compound  space group  case  theory  remark  nickel-61 quadrupolar coupling constant CQ [MHz]
diamond cubic Si  #227  Se substitutional paired with a Ni interstitial defect, charge +1, spin 1/2, about Cs symmetry, nucleus: Ni with 5 Si at 2.31 to 2.41 Å and 1 Se at 2.43 Å, part of the defect, 4.6 Å from the atom with the most spin  PBEsol on HSE06 geometries  not checked against measurements; probably depends on the cell's size  -4.55